Simulation summary

## Si dangling bond back-bonded to two O and one Ge near the SiO$_2$/Ge(001) interface, in the amorphous SiO$_2$, 1.1 Å away from interface 2
HISS results
remark: one site in one model; a nearby site is lower; a lower state of another sort isn't counted; the same calculation in HSE06 missed its lab check
U_eff = E(q+1) + E(q−1) − 2E(q) at q = 0: -0.03 eV

## β-ZrF$_4$ ($\bar{1}$11) surface, reaction Zr(OCH3)4* → Zr vacancy + Zr(OCH3)4(g) at a top Zr atom (originally bonded to 6 F), periodic surface cell, 1.80 nm² in area
RPBE//r²SCAN+rVV10 results
remark: not checked against measurements; a state may be metastable
E$_{des}$ of the etch product: -0.02 eV

## pre-reaction complex for the gas-phase abstraction reaction Ta(CH$_3$)$_3$Cl$_2$ + Cl → Ta(CH$_2$)(CH$_3$)$_2$Cl$_2$ + HCl, doublet state
PW6B95-D3(BJ)//ωB97X-D3(BJ) results
remark: not checked against measurements
298 K enthalpy referenced to the isolated reactants: -42.2 kJ mol⁻¹

## ordered Ga$_{0.25}$Al$_{0.75}$P (P$\bar{4}$3m), Ga-site Fe (FeGa), chemically ordered alloy
r²SCAN with HSE06 band edges results
remark: this method missed its lab check on levels
zero-phonon line for hole capture in charge state -1: 1.38 eV
structural relaxation energy after a defect of charge -1 captures a hole: 0.10 eV
photoluminescence linewidth at 300 K for recombination of a valence-band hole with the defect in charge state -1: 0.17 eV

## alpha-quartz SiO$_2$ (P3$_2$21), C–Li defect pair (C$_{O}$–Li$_{i}$), overall spin moment 0 μB when the defect charge is +3, 1 μB when it is +2
DD-r²SCAN results
remark: the same atoms are lower as another defect; one charge is never the lowest (negative U); the pair isn't bound at some charges; an unsure charge correction
transition level ε(2+/3+) measured from the VBM: 2.91 eV
transition level ε(2+/3+) measured down from the CBM: 7.67 eV

## monoclinic ZrO$_2$ (P2$_1$/c), Zr-site Tc (TcZr), charge +2, spin 1/2, about C1 symmetry, nucleus: O with 1 Tc at 1.97 Å and 3 Zr at 2.23 to 2.38 Å, 1.97 Å from the atom with the most spin
r²SCAN on HSE06 geometries results
e²qQ/h for ¹⁷O: -4.73 MHz
Voronoi atomic spin population ρ: 0.024 electrons

## non-crystalline In–Ga–Zn oxide with [In]:[Ga]:[Zn] = 1:1:4, O atom (bonded to 1 In and 3 Zn; 3.13 Å from the defect) at an O vacancy holding one H (charge -1; as H on metal; the missing O was bonded to 1 In and 2 Zn; nearest metals Zn at 1.6 Å, Zn at 1.8 Å, In at 1.8 Å, In at 2.8 Å and Zn at 2.8 Å)
DFT-r2SCAN results
remark: such values missed their lab check; a learned potential made the glass; metals trap two of the electrons, and in HSE06 such forms are almost never as stable as charge +1
¹⁷O quadrupole coupling constant (C_Q): -1.62 MHz
asymmetry parameter of the nuclear quadrupole interaction: 0.13

## TiN(111)/o-Hf$_{0.5}$Zr$_{0.5}$O$_2$/TiN(111) heterostructure with extra O at an areal density of 5.6 nm⁻², added F atom (bonded to 3 Hf at 2.14 to 2.65 Å and 1 Ti at 2.56 Å; 2.4 Å into the orthorhombic Hf0.5Zr0.5O2 from the electrode's outer plane that the polarization points towards) at interstitial F (2.4 Å into the orthorhombic Hf0.5Zr0.5O2 from the electrode's outer plane that the polarization points towards) in a stack
r²SCAN ΔSCF results
remark: atoms' shifts narrowly missed their lab check; one small model of the interface; the oxide has a head-to-head domain wall; the oxide's binding energies are probably too high
F 1s BE (vs. E$_F$, calibrated to one measured line): 686.04 eV

## the reaction Al(N(CH3)2)* → Al* + N(CH3)2* on Al-terminated Ni2Al3(10-11)
harmonic transition-state theory on RPBE//rev-vdW-DF2 results
log10 of the forward rate coefficient in s⁻¹ at 200 °C: 6.5
log10 of the forward rate coefficient in s⁻¹ at 300 °C: 7.7
log10 of the forward rate coefficient in s⁻¹ at 400 °C: 8.6
log10 k$_b$ (s⁻¹ per site, unit coverages) at 300 °C: 2.0

## non-crystalline In–Ga–Zn oxide with [In]:[Ga]:[Zn] = 10:1:1, O atom (bonded to 4 In at 2.12 to 2.21 Å), pristine, quenched model 6
LAK on r²SCAN geometries results
remark: such values missed their lab check; a learned potential made the glass
¹⁷O quadrupole coupling constant (C_Q): 2.04 MHz

## product complex (PC) for the ligand exchange PtHCl(CO)$_2$(g) + AlH$_3$(g) → PtH$_2$(CO)$_2$(g) + AlH$_2$Cl(g), spin singlet
PBE0-D3(BJ)//ωB97X-D3(BJ) results
remark: not checked against measurements
298 K enthalpy referenced to the isolated reactants: -195.1 kJ mol⁻¹

## interstitial oxygen near the interface between Al$_2$O$_3$ and Ge(001), 0.5 Å into the Ge from interface 2, the lower (001) face of Ge against Al2O3, bonded to 3 Ge at charge 0, bonded to 1 Al + 2 Ge at charge -2
TASK results
remark: one site in one model; includes a wider rearrangement of the stack; the defect moves or rebonds away from this site; not converged with the cell's size; its depth differs with its charge; the same calculation in HSE06 missed its lab check
(0/-2) charge transition level above the Ge VBM: 0.70 eV

## clean Cu(110), ordered monolayer of the amine C8H19N (R-NH2 → RNH2*, R = octyl), grafting density 3.72 molecules/nm², 1 per simulation cell
rev-vdW-DF2 results
remark: this kind of calculation missed its lab check
ML thickness (top atom of uncoated substrate to top atom of film, leaving out H): 8.7 angstrom

## polar orthorhombic (Pca21) HfO2 with Y on 6.25% of the cation sites and Ta on 6.25% of the cation sites, (001) film at -2% biaxial strain, one quasi-random Hf28Y2Ta2O64 cell, uniform polarization reversal with the polar and spacer layers swapping roles
r²SCAN+rVV10 results
volume per cation at the transition state: 32.40 Å^3
computed band gap (at the transition state): 4.32 eV

## amorphous Ga2O3, O atom (bonded to 3 Ga at 1.86 to 1.95 Å) (the lower in coupling of 2 such), defect-free, quenched sample 6
r²SCAN with semicore states results
remark: such values missed their lab check; a learned potential made the glass
¹⁷O quadrupole coupling constant (C_Q): 6.08 MHz

## amorphous ZrSiO4, one H2O molecule
r²SCAN on r²SCAN+rVV10 geometries results
remark: not checked against measurements; a learned potential made the glass; for the intact gas, which may also react with the glass
energy of solution at the energetically preferred site (w.r.t. the free gas, negative means bound, median of 5 model cells): -1.06 eV

## RuCl2(CO)3 + CH3OH → Ru(CH3O)Cl(CO)3 + HCl (gas-phase protonolysis)
transition-state theory with Eckart tunneling on ωB97M-V//ωB97X-D3(BJ) (ωB97X-V for some structures) results
remark: this method missed its lab check on rates; the pair may be trapped as a complex
log10 P$_{rxn}$ (per collision, T = 100 °C, high-pressure limit): -9.0
log10 P$_{rxn}$ (per collision, T = 200 °C, high-pressure limit): -7.7
log10 P$_{rxn}$ (per collision, T = 300 °C, high-pressure limit): -7.1
log10 P$_{rxn}$ (per collision, T = 400 °C, high-pressure limit): -6.7

## NH-terminated TiN(111) with NH at every N site of the next layer, reaction N-H* + ZrCp(NMe2)3 → N-Zr(C5H5)(NMe2)2* + HNMe2 (first ligand exchange), slab model with a 0.93 nm² lateral cell
r²SCAN+rVV10 results
d_Zr-N (new bond, final state): 2.11 angstrom

## aqueous-phase [V(NH$_2$OH)(H$_2$O)$_5$]3+, octahedral, triplet, ligand bound by 1 O on N, protonated at amine N; ligand, in any protonation state: hydroxylamine
B3LYP-D4/C-PCM with no outer waters results
bond length from V to the ligand's O on N: 1.882 Å
shortest V–O(water) distance: 2.044 angstrom
length of the longest vanadium–water bond: 2.074 angstrom

## atomic Al adsorbed on Al/Ir-terminated IrAl(110) precovered with 9.8 Al per nm², slab area 1.02 × 10⁻¹⁴ cm² per cell
RPBE//rev-vdW-DF2 results
remark: the same calculation in rev-vdW-DF2 missed its lab check on clean surfaces; the search may have missed a lower arrangement of the layer
formation energy referenced to solid Al: -0.10 eV
change in adsorption energy relative to the clean surface (positive = weaker binding): 0.57 eV

## gas-phase dissociative electron attachment e⁻ + Hf(OMe)3(OSiMe3) → Hf(OMe)2(OSiMe3)⁻ + OCH3
ωB97M-V//ωB97X-D3(BJ) results
remark: not checked against measurements
thermochemical threshold E$_{th}$(0 K): 4.68 eV

## oxygen interstitial (O_i) in the vicinity of the Si(001)–SiO$_2$ interface (structural model 3), 0.1 Å into the Si from interface 1, bonded to 2 Si at charge 0, bonded to 2 Si at charge -2
DFT-r2SCAN results
remark: one site in one model; shallow levels aren't counted
charge state of lowest formation energy over the whole Si band gap: 0.00 e

## a single Mn adatom on monolayer 1T-SnS2
r²SCAN+rVV10 results
remark: this method missed its lab check on barriers; may depend on the cell and k-mesh
E$_d$ (hopping, easiest direction): 1.114 eV

## non-crystalline In–Ga–Zn oxide with [In]:[Ga]:[Zn] = 3:1:2, O atom (bonded to 1 In and 2 Ga; 2.83 Å from the defect) at an O vacancy with one H 2.8 Å away (charge -1; as H on metal; the missing O was bonded to 2 In, 1 Ga and 1 Zn; the metals nearest to the vacant site are In at 1.5 Å, In at 2.1 Å, Zn at 2.2 Å, Ga at 2.2 Å and Ga at 3.4 Å)
HSE06 on r²SCAN geometries results
remark: such values missed their lab check; a learned potential made the glass; metals trap two of the electrons, and in HSE06 such forms are almost never as stable as charge +1
¹⁷O quadrupole coupling constant (C_Q): 4.30 MHz